Within PET-OMat-S (machine-learned potential), hexagonal Co3In3Ni2 (P-62m, #189) is found to have an elastic constant C44 of 37.18 GPa and a Poisson's ratio (Hill average) of 0.425.
orthorhombic AgCoCuNi (Pmm2, #25) (+1% uniaxial strain parallel to [001]) was studied in r2SCAN, where its uniaxial stress, positive in tension equals 1.576 GPa.